DFT results

According to LAK on r²SCAN geometries, an O atom (bonded to 1 Ga and 3 Zn; 2.69 Å from the defect) at interstitial H (charge +1; as a hydroxyl; nearest metals Ga at 2.3 Å, Zn at 2.5 Å, Zn at 2.7 Å, In at 2.8 Å and In at 3.5 Å) in amorphous InGaZnO4 (cooled at 270 K/ps) (remark: such values missed their lab check; a learned potential made the glass; includes a lasting rearrangement of the glass) has a quadrupole coupling C_Q of ¹⁷O of -2.18 MHz.